{"compound": "Langmuir–Hinshelwood reaction H2(a) + F(a) → HF(a) + H(a) on the Si-terminated (011) face of PtSi (Miller indices for b < a < c)", "method": "rev-vdW-DF2", "remark": "not checked against measurements", "reaction energy for separately adsorbed reactants and products [eV]": 0.98}
{"compound": "the reaction H2* + Br* → HBr* + H* on Mo/N-terminated β-Mo2N(001)", "method": "r2SCAN+rVV10//rev-vdW-DF2", "remark": "not checked against measurements", "reaction energy for separately adsorbed reactants and products [eV]": 2.04}
{"compound": "Hf(NH3)* → Hf(NH2)* + H* on Hf/N-terminated HfN(100)", "method": "rev-vdW-DF2", "remark": "this method puts whole depositions too far uphill; the program warned about an electronic state", "reaction energy for separately adsorbed reactants and products [eV]": -1.42}
{"compound": "bare tungsten(110)", "system": "reaction C2H5S* → C2H5* + S* at a full inhibitor layer of diethyl sulfide (bound by Et2S → C2H5S* + C2H5*; 2.7 per nm²), 1.48 nm² supercell", "method": "r2SCAN+rVV10", "remark": "this method missed its lab check on layers' densities and losses; the products may lie far above their lowest places", "energy change of reaction, with the products still adsorbed [eV]": -0.90}
{"compound": "reaction RuO(cod)* → RuO* + cod* on Ru(0001)", "system": "cod: 1,5-cyclooctadiene", "method": "rev-vdW-DF2", "remark": "this method puts whole depositions too far uphill", "reaction energy for separately adsorbed reactants and products [eV]": 0.22}
{"compound": "bare copper(111)", "system": "reaction Ru(EtCp)(NC4H4) → C11H12NRu* + H* (by C-H scission; Ru(EtCp)(NC4H4) = (ethylcyclopentadienyl)(pyrrolyl)ruthenium), 0.88 nm² supercell", "method": "rev-vdW-DF2//r2SCAN+rVV10", "remark": "not checked against measurements", "E(adsorbed products) − E(separated reactants), with the surface annealed [eV]": -0.81}
{"compound": "cleavage of hydrogen from surface-bound CH3CH2CH2CH, with CH3CH2CH2C and H both staying adsorbed, on tetragonal WSi2(112) terminated by silicon", "method": "rev-vdW-DF2", "remark": "not checked against measurements", "reaction energy for separately adsorbed reactants and products [eV]": -0.38}
{"compound": "methylated a-SiO2 slab modeling SiOCH, bearing 2.8 Si-CH3 groups and 1.4 OH groups per nm²", "system": "reaction O-H* + Ta(NtBu)(NMe2)3 → O-Ta(NtBu)(NMe2)2* + HNMe2 (Ta(NtBu)(NMe2)3 = (tert-butylimido)tris(dimethylamido)tantalum), 1.45 nm² supercell", "method": "optB88-vdW//r2SCAN+rVV10", "remark": "not checked against measurements; one patch of a glass that a learned potential made; the slab may have a lower form", "reaction energy to the adsorbed products, relative to the separated reactants [eV]": -2.37, "reaction energy to the fully separated products, referenced to the separated reactants [eV]": -1.66, "by-product desorption energy [eV]": 0.71}
{"compound": "Al(CH3CH(CH2)CH3)F2* → AlF2* + CH3CH(CH2)CH3* on NiAl(110) (mixed Al/Ni termination)", "method": "r2SCAN+rVV10//rev-vdW-DF2", "remark": "this method puts whole depositions too far uphill", "reaction energy for separately adsorbed reactants and products [eV]": 0.63}
{"compound": "amorphous Al2O3 film surface with an areal OH density of 7.2/nm²", "system": "reaction Mo(CO)6 → Mo(CO)5* + CO at a full inhibitor layer of hexafluoroacetylacetone (enol) (bound by Hhfac + OH* → C5HO2F6* + H2O; 2.7 per nm²), less one molecule per cell,, 1.11 nm² supercell", "method": "HSE06-D3(BJ)//r2SCAN+rVV10", "remark": "not checked against measurements; one patch of a glass that a learned potential made; the slab has a lower form", "reaction energy to the adsorbed products, relative to the separated reactants [eV]": 1.33, "reaction energy to the fully separated products, referenced to the separated reactants [eV]": 1.06}
{"compound": "OH-terminated wz-CoO(0001), 5.7 bridge-bonded OH per nm², a model for cobalt's native oxide", "system": "reaction O-H* + Hf(NMe2)4 → O-Hf(NMe2)3* + HNMe2 (Hf(NMe2)4 = tetrakis(dimethylamido)hafnium) at a full inhibitor layer of aniline (bound by aniline + OH* → C6H6N* + H2O; 3.6 per nm²), less one molecule per cell,, 1.40 nm² supercell", "method": "rev-vdW-DF2//r2SCAN+rVV10", "remark": "not checked against measurements; other bonds change too; the reference layer relaxed to a lower form; this method nearly closes the oxide's gap", "reaction energy to the adsorbed products, relative to the separated reactants [eV]": -0.88, "reaction energy to the fully separated products, referenced to the separated reactants [eV]": -0.99}
{"compound": "the reaction cyclo[C(CCH)CCCHCH]* → CHCC(C)CHCHC* on Ir(211)", "method": "rev-vdW-DF2", "remark": "not checked against measurements", "reaction energy for separately adsorbed reactants and products [eV]": -0.39}
{"compound": "reaction MoCp2* → Mo(cyclo[CCHCHCHCH])(Cp)* + H* on Si-terminated Mo3Si(110)", "method": "optB88-vdW//rev-vdW-DF2", "remark": "this method puts whole depositions too far uphill", "reaction energy for separately adsorbed reactants and products [eV]": -0.84}
{"compound": "reaction Al(C2H5)3Cl* + Ti(N(CH3)2)2Cl* → Ti(N(CH3)2)2(C2H5)Cl* + Al(C2H5)2Cl* on Al-terminated γ-TiAl(110)", "method": "rev-vdW-DF2", "remark": "this method puts whole depositions too far uphill", "reaction energy for separately adsorbed reactants and products [eV]": -0.41}
{"compound": "the reaction Rh(acac)(cod)* + O* → Rh(CH3C(O)CHC(CH2)O)(cod)* + OH* on Rh(211)", "system": "acac: acetylacetonate, cod: 1,5-cyclooctadiene", "method": "RPBE//rev-vdW-DF2", "remark": "this method puts whole depositions too far uphill", "reaction energy for separately adsorbed reactants and products [eV]": -0.72}
{"compound": "native oxide of molybdenum, modeled as amorphous MoO3 with 4.1 OH per nm²", "system": "reaction O-H* + RuO4 → O-RuO3(OH)*, 1.46 nm² supercell", "method": "optB88-vdW//r2SCAN+rVV10", "remark": "not checked against measurements; one patch of a glass that a learned potential made", "reaction energy to the adsorbed products, relative to the separated reactants [eV]": 0.34}
{"compound": "*CH3CCHC(CH2)O + *O → *CH2CCHC(CH2)O + *OH on Mo(110)", "method": "rev-vdW-DF2", "remark": "not checked against measurements", "reaction energy for separately adsorbed reactants and products [eV]": 0.94}
{"compound": "vitreous HfO2", "system": "reaction Hf-O + HBr → Hf-Br + H-O of one molecule with one Hf-O bond, one representative bond of length 2.26 Å between the attacked Hf (bound to 7 O) and the departing O (bound to 4 Hf, at 103°, 114° and 137° to the bond)", "method": "rev-vdW-DF2 on r2SCAN+rVV10 geometries", "remark": "the same calculation in r2SCAN+rVV10 missed its lab check on reaction energies; a learned potential made the glass; other bonds change too; the search is unsure in glasses with a metal; the molecule falls apart with no barrier; includes a lasting rearrangement of the glass", "E(product) − E(empty glass) − E(free molecule) [eV]": 2.64}
{"compound": "otherwise Cl-terminated Si(001)-(2×1)", "system": "reaction SiHCl(g) → SiHCl* (addition to dangling bonds; the Si atom bridges the two sites) at the two atoms of one dimer (bare Si and bare Si), 2.36 nm² supercell", "method": "r2SCAN+rVV10", "remark": "not checked against measurements", "reaction energy relative to the separated reactants [eV]": -3.43}
{"compound": "FSG dielectric (SiOF) with [F] = 7 at.% (Si36F8O68)", "system": "reaction Si-O + HCl → Si-Cl + H-O of one molecule with one Si-O bond, at one 1.62 Å bond picked for a low product, with the attacked Si bonded to 1 F and 3 O, and the leaving O to 2 Si at an angle of 135° to the bond", "method": "rev-vdW-DF2 on r2SCAN+rVV10 geometries", "remark": "the same calculation in r2SCAN+rVV10 missed its lab check on reaction energies; the glass is a bond-switching model", "E(product) − E(empty glass) − E(free molecule) [eV]": -0.22}
{"compound": "bare C54-phase TiSi2(001)", "system": "reaction Mo(MeCp)(CO)2(NO) → O* + C8H7MoNO2* (Mo(MeCp)(CO)2(NO) = dicarbonyl(methylcyclopentadienyl)(nitrosyl)molybdenum), 1.57 nm² supercell", "method": "RPBE//r2SCAN+rVV10", "remark": "not checked against measurements; other bonds change too; the slab has a lower form", "E(adsorbed products) − E(separated reactants), with the surface annealed [eV]": -4.03}
{"compound": "dissociation of adsorbed Al(N(CH3)2)3Br into adsorbed Al(N(CH3)2)3 and Br on Al-terminated Al3Ti(110)", "method": "RPBE//rev-vdW-DF2", "remark": "this method puts whole depositions too far uphill", "reaction energy for separately adsorbed reactants and products [eV]": -0.50}
{"compound": "BPSG dielectric containing three boron and two phosphorus atoms per 14 silicon atoms (represented by Si28B6P4O75)", "system": "reaction P=O + HF → P(F)-OH of one molecule with one P=O bond, one typical site, bond length 1.45 Å, first shell of attacked P: O at 1.45, 1.54, 1.57, 1.60 Å, first shell of double-bonded O: 1 P", "method": "r2SCAN+rVV10", "remark": "this method missed its lab check on reaction energies; the glass is a bond-switching model", "E(product) − E(empty glass) − E(free molecule) [eV]": -0.22}
{"compound": "the reaction cyclo[CCCHCHCH]* → CCHCHCHC* on Al/Rh-terminated RhAl(110)", "method": "RPBE//rev-vdW-DF2", "remark": "not checked against measurements", "reaction energy for separately adsorbed reactants and products [eV]": 0.31}
{"compound": "β-Si3N4(0001) with 6.0 × 10¹⁴ cm⁻² OH and 6.0 × 10¹⁴ cm⁻² NH", "system": "reaction O-H* + MoO2Br2 → O-MoOBr2(OH)*, 1.50 nm² supercell", "method": "optB88-vdW//r2SCAN+rVV10", "remark": "not checked against measurements; the slab has a lower form", "reaction energy to the adsorbed products, relative to the separated reactants [eV]": -0.56}
{"compound": "Si0.5Ge0.5(100)-(2×1) with one F per dimer atom", "system": "etch step (*Ge)(*Si)SiF2 → the surface without it + SiF2(g) (SiF2 leaving; once the site has reacted with 1 F2), Si site starting with two Si–F bonds (1.59, 1.59 Å), one Si–Si bond (2.34 Å) and one Si–Ge bond (2.38 Å), 1.22 nm² periodic cell", "method": "RPBE//r2SCAN+rVV10", "remark": "r2SCAN+rVV10 missed its lab check on desorption; one random arrangement of the alloy", "reaction energy to the separated products [eV]": 1.84}
{"compound": "SiCl3I(ads) → SiCl3(ads) + I(ads) on Si-terminated CoSi2(111)", "method": "optB88-vdW//rev-vdW-DF2", "remark": "not checked against measurements", "reaction energy for separately adsorbed reactants and products [eV]": -1.23}
{"compound": "decomposition of adsorbed CHNH to adsorbed CH and adsorbed NH on the Ni(111) surface", "method": "optB88-vdW//rev-vdW-DF2", "remark": "not checked against measurements", "reaction energy for separately adsorbed reactants and products [eV]": -0.46}
{"compound": "a-Si2N2O with NH2, OH and NH surface densities of 1.7, 3.4 and 3.4 nm⁻²", "system": "reaction N-H* + MoCl5 → N-MoCl4* + HCl, 1.18 nm² supercell", "method": "optB88-vdW//r2SCAN+rVV10", "remark": "not checked against measurements; its edge-sharing tetrahedra may be unusually reactive; one patch of a glass that a learned potential made; the slab has a lower form", "reaction energy to the fully separated products, referenced to the separated reactants [eV]": -0.41}
{"compound": "dissociation of adsorbed Si3H8 into adsorbed SiH3SiH2SiH2 and H on Ni/Si-terminated NiSi(010) (b < a < c setting)", "method": "r2SCAN+rVV10//rev-vdW-DF2", "remark": "not checked against measurements; an adsorbate has partly split", "reaction energy for separately adsorbed reactants and products [eV]": -0.74}
{"compound": "reaction Mo((CH3)3CN)2(N(CH3)2)2* + H* → Mo((CH3)3CN)2(N(CH3)2)* + HN(CH3)2* on Si-terminated tetragonal MoSi2(112)", "method": "r2SCAN+rVV10//rev-vdW-DF2", "remark": "this method puts whole depositions too far uphill", "reaction energy for separately adsorbed reactants and products [eV]": -1.21}
{"compound": "otherwise bare Si(001)-2×1 with one P atom in the nearest like top site that isn't bonded to the site", "system": "reaction SiH2* → SiH* + H* (decomposition of an adsorbed fragment; the group's H moves to a surface Si atom that is bonded to its site) bridging neighbouring atoms of two dimers in one row (Si and Si), 2.36 nm² surface cell", "method": "RPBE//r2SCAN+rVV10", "remark": "not checked against measurements; a structure isn't fully relaxed", "reaction energy, E(products) − E(reactants) [eV]": 0.11}